Simulation summary

LDA gives rutile TiO2 with 1 C for Ti in 8 formula units (stress-free, space group Cm, the ideal rutile cell's axes a ≤ b, single domain at 0 K and fixed strain) (remark: the same calculation in r2SCAN+rVV10 missed its lab check; the cell is polar, so this may be a frozen ferroelectric's response; undoped rutile TiO2 comes out much too soft) a mean static permittivity of 70.5, a static permittivity along a of 59.6, a static permittivity along b of 64.3 and a static permittivity along c of 87.6.
LDA gives the polar Pca2₁ phase of HfO2 with 6.25 cat.% Mg and compensating vacancies on 3.12% of O sites ((111) film, in-plane biaxial strain 0%, a single quasi-random Hf30Mg2O62 configuration) (remark: not checked against measurements) a mean static permittivity (at fixed strain) of 20.9, a static permittivity normal to the film (at fixed strain) of 21.4, a mean optical permittivity of 5.00, a static permittivity along the long axis a (at fixed strain) of 18.6, a static permittivity along b (at fixed strain) of 22.1 and a static permittivity along the polar axis c (at fixed strain) of 22.2.
LDA gives the tetragonal (P42/nmc) phase of ZrO2 doped with Zn on 3.12% of cation sites, with 1.56% of the O sites vacant for charge compensation (in-plane cell vectors of the polar phase's (111) plane scaled by 0% biaxial strain, own orientation of lowest energy, one special quasi-random Zr31ZnO63 cell) (remark: the same calculation in r2SCAN+rVV10 missed its lab check) a mean static permittivity (at fixed strain) of 40.2, a static permittivity normal to the film (at fixed strain, with its fourfold axis at about 55° to the film's normal) of 38.6, a lowest principal static permittivity (at fixed strain) of 20.8, a middle principal static permittivity (at fixed strain) of 49.8 and a highest principal static permittivity (at fixed strain) of 50.0.
PBEsol predicts that polar orthorhombic (Pca21) HfO2 with Lu on 6.25% of the cation sites and compensating vacancies on 1.56% of the O sites ((001) film at 0% biaxial strain, one quasi-random Hf30Lu2O63 cell) (remark: not checked against measurements) has a mean static permittivity (at fixed strain) of 22.0, a static permittivity normal to the film (at fixed strain) of 22.5, a mean optical permittivity of 5.07, a static permittivity along the long axis a (at fixed strain) of 19.7, a static permittivity along b (at fixed strain) of 23.9 and a static permittivity along the polar axis c (at fixed strain) of 22.5.